{"formula": "CoNiAl4O8", "sg": "F-43m, cubic", "xc": "PBEsol+DMFT", "remark": "not the ground state", "largest screened d-shell local moment in the paramagnetic phase [μ_B]": 2.859, "largest instantaneous d-shell magnetic moment [μ_B]": 2.882}
{"formula": "Zr4NiGaN2", "sg": "P-6m2, hexagonal", "xc": "PBEsol+DMFT", "largest screened d-shell local moment in the paramagnetic phase [μ_B]": 0.068, "largest instantaneous d-shell magnetic moment [μ_B]": 1.032, "quasiparticle mass renormalisation": 1.050}
{"formula": "CoPt2Ni9", "sg": "P4/mmm", "xc": "PBEsol+DMFT", "largest screened d-shell local moment in the paramagnetic phase [μ_B]": 1.464, "largest instantaneous d-shell magnetic moment [μ_B]": 1.818, "quasiparticle mass renormalisation": 2.472}
{"formula": "AuRhO2", "sg": "R-3m, rhombohedral", "xc": "PBEsol+DMFT", "largest screened d-shell local moment in the paramagnetic phase [μ_B]": 0.000, "largest instantaneous d-shell magnetic moment [μ_B]": 1.009}
{"formula": "NbAl6", "sg": "C2/m, monoclinic", "case": "under uniaxial strain of +1.6% in the [001] direction", "xc": "PBEsol+DMFT", "largest screened d-shell local moment in the paramagnetic phase [μ_B]": 0.098, "largest instantaneous d-shell magnetic moment [μ_B]": 1.734, "quasiparticle mass renormalisation": 1.036}
{"formula": "CrPt12", "sg": "Im-3", "xc": "PBEsol+DMFT", "remark": "not the ground state", "largest screened d-shell local moment in the paramagnetic phase [μ_B]": 1.759, "largest instantaneous d-shell magnetic moment [μ_B]": 2.600, "quasiparticle mass renormalisation": 1.422}
{"formula": "ordered Ta0.5Nb0.5W", "sg": "Pmmm, orthorhombic", "xc": "PBEsol+DMFT", "largest screened d-shell local moment in the paramagnetic phase [μ_B]": 0.088, "largest instantaneous d-shell magnetic moment [μ_B]": 1.707, "quasiparticle mass renormalisation": 1.027}
{"formula": "SrTiB4", "sg": "P6/mmm, hexagonal", "xc": "PBEsol+DMFT", "largest screened d-shell local moment in the paramagnetic phase [μ_B]": 0.031, "largest instantaneous d-shell magnetic moment [μ_B]": 1.515, "quasiparticle mass renormalisation": 1.037}
{"formula": "Mn3Co2PtNi2", "sg": "Fmm2, orthorhombic", "case": "+1.2% (001) biaxial strain", "xc": "PBEsol+DMFT", "largest screened d-shell local moment in the paramagnetic phase [μ_B]": 3.218, "largest instantaneous d-shell magnetic moment [μ_B]": 3.456}
{"formula": "Hf4FeCuP2", "sg": "Pm", "case": "+3% uniaxial strain along [001]", "xc": "PBEsol+DMFT", "largest screened d-shell local moment in the paramagnetic phase [μ_B]": 0.387, "largest instantaneous d-shell magnetic moment [μ_B]": 1.770, "quasiparticle mass renormalisation": 1.186}
{"formula": "NbHfB2", "sg": "Amm2, orthorhombic", "xc": "PBEsol+DMFT", "largest screened d-shell local moment in the paramagnetic phase [μ_B]": 0.076, "largest instantaneous d-shell magnetic moment [μ_B]": 1.693}
{"formula": "corundum-type Ti2O3", "case": "under uniaxial strain of +1.5% in the [1-100] direction", "xc": "PBEsol+DMFT", "largest screened d-shell local moment in the paramagnetic phase [μ_B]": 0.157, "largest instantaneous d-shell magnetic moment [μ_B]": 1.328, "quasiparticle mass renormalisation": 1.361}